Simulation summary

According to PET-OMat-S+D3(BJ) (machine-learned potential), the (100) surface of In5AsSb4 (Imm2) (9.1 Å film) has a γ_surf of 0.54 J/m2. According to GGA-PBEsol, the (110) surface of Sc3ZnN (Cmcm) (12.5 Å film) has a γ_surf of 1.54 J/m2. According to PET-OMat-S (machine-learned potential), the (100) face of Sc5GeSe5 (C2/m) (5.7 Å film) has a γ_surf of 1.23 J/m2. According to HSE06 hybrid DFT, the (0001) surface of IrAl3 (P63/mmc) (3.9 Å film) (remark: doubtful: it includes the strain energy of another functional's geometry) has a γ_surf of 1.84 J/m2. At the optPBE-vdW level, the (001) face of Pd4Au (Immm) (6.9 Å film) (remark: doubtful: it includes the strain energy of another functional's geometry) shows a γ_surf of 1.76 J/m2. According to HSE06 hybrid DFT, the (010) surface of Sc5ZrSb6 (C2/m) (12.3 Å film) (remark: doubtful: it includes the strain energy of another functional's geometry) has a γ_surf of 1.09 J/m2. According to HSE12s+SOC, the (11-20) face of LuPtP (P-6m2) (4.1 Å film) (remark: doubtful: it includes the strain energy of another functional's geometry) has a γ_surf of 1.57 J/m2. According to DFT-LDA, the (100) surface of VAu3 (P4/nmm) (9.3 Å film) (remark: doubtful: it includes the strain energy of another functional's geometry) has a γ_surf of 1.79 J/m2. According to HSEsol, the (110) face of ordered LaP0.2Sb0.8 (I4/mmm) (12.7 Å film) (remark: doubtful: it includes the strain energy of another functional's geometry) has a γ_surf of 0.56 J/m2. At the SOGGA level, the (110) surface of TiTa8 (I4/mmm) (13.9 Å film) (remark: doubtful: it includes the strain energy of another functional's geometry) shows a γ_surf of 2.71 J/m2. At the DFT-LDA level, the (11-20) surface of NaBeP (P63/mmc) (9.2 Å film) (remark: doubtful: it includes the strain energy of another functional's geometry) shows a γ_surf of 1.11 J/m2. At the SevenNet-0 (machine-learned potential) level, the (010) face of ordered AgTe0.5S1.5 (Cc) (17.0 Å film) shows a γ_surf of 0.15 J/m2.